Simulation summary

[r²SCAN+rVV10] hydrogen-terminated silicon (111) with one Si-H bond per top-layer atom, etch step (*Si)GeHCl2 + HF(g) + H2O(g) → *SiH + GeHCl2F(g) + H2O(g) (HF breaking the last Ge-Si back bond, with H2O as the proton's relay), cell area 1.15 nm²: change in the cell's outward dipole (at the transition state, from the surface before the step) = 0.27 e Å, Hirshfeld charge of the reacting Si atom (at the transition state) = -0.06 e, Hirshfeld charge of the reacting Ge atom (at the transition state) = 0.38 e, Hirshfeld charge of the reacting F atom (at the transition state) = -0.20 e, Hirshfeld charge of the reacting O atom (at the transition state) = -0.09 e, change in the cell's outward dipole (after the step, with any gaseous product gone, from the surface before the step) = 0.31 e Å
[r²SCAN+rVV10] β-Si3N4(0001) with surface group densities of 6.0 nm⁻² for NH2 and 6.0 nm⁻² for NH, etch step (*N)2(*NH)Zr(NH2) + HF(g) → (*N)2(*NH)ZrF + NH3(g) (HF replacing NH2; Zr in place of the reacting Si atom; the site also has a dative bond to *NH), cell area 1.50 nm² (remark: the saddle covers only a later part of the step; the saddle may be that of another motion): change in the cell's outward dipole (at the transition state, from the surface before the step) = -0.12 e Å
[r²SCAN+rVV10] α-cristobalite SiO2(101) surface with 4.9 single silanols/nm², etch step (*O)3Sn(OH) + HF(g) → (*O)3SnF + H2O(g) (HF replacing OH; Sn in place of the reacting Si atom), cell area 1.63 nm² (remark: the saddle covers only a later part of the step): change in the cell's outward dipole (at the transition state, from the surface before the step) = -0.04 e Å